| Crystal | Symmetry | Case | Theory | Remark | Electron band mass [mₑ] |
|---|---|---|---|---|---|
| orthorhombic perovskite yttrium orthoscandate | - | - | PBE | doubtful | 2.10 |
| Mo2Se3Te | No. 156 | +1.2% biaxial strain in the (0001) plane | PBE+D2 | doubtful | 0.57 |
| ZnSnO3 | R32 | - | PBEsol | - | 0.18 |
| Hf3ZrO8 (hafnium zirconium oxide) | No. 25 | +2.25% biaxial strain in the (100) plane | GLLB-SC | - | 1.28 |
| Hf2ZrTiO8 (hafnium zirconium titanium oxide) | No. 121 | -2% uniaxial strain along [110] | PBEsol | doubtful | 2.40 |
| BiCuOSe | No. 129 | -2% biaxial strain in the (110) plane | r2SCAN | doubtful | 0.21 |
| S3Se2Zn5 | No. 8 | - | PBEsol | - | 0.14 |
| cubic CaTiO3 | Pm-3m | - | LDA | - | 0.55 |
| ScInYN3 (scandium indium yttrium nitride) | No. 12 | - | LDA | - | 0.29 |
| Ga3Al2BN6 | Cm | at 4 GPa | LDA | - | 0.30 |
| NaI | Fm-3m | - | revPBE | - | 0.30 |
| MgPbO2 (magnesium lead oxide) | No. 99 | - | r2SCAN+D3(BJ) | - | 0.54 |
| Ta2O5 (ditantalum pentoxide) | No. 65 | +2% biaxial strain in the (100) plane | PBE | doubtful | 0.59 |
| Al2AsSb | No. 115 | - | PBEsol | - | 0.13 |
| Y3In5N8 (yttrium indium nitride) | No. 35 | on the lattice of Y3Sc5N8 | LDA | - | 0.21 |
| In6AlP7 (indium aluminum phosphide) | No. 119 | - | LDA | - | 0.08 |
| colquiriite lithium calcium aluminium fluoride | - | -1.5% biaxial strain in the (0001) plane | PBEsol | - | 0.59 |
| InGa2AlO6 (indium gallium aluminum oxide) | No. 8 | - | PBE | - | 0.25 |
| ScGaN2 (scandium gallium nitride) | No. 156 | - | PBE | - | 0.21 |
| HfGeO4 | Pnc2 | - | PBE | - | 0.50 |
| Sn3ZnO4 (tin zinc oxide) | No. 99 | - | PBE+D3(BJ) | - | 0.49 |
| calcite-type gallium orthoborate | - | - | PBE | - | 0.54 |
| BaSrTi2O6 (BST 50/50) | No. 99 | - | r2SCAN | - | 0.63 |
| B2O6PbSn | No. 148 | - | LAK | - | 0.52 |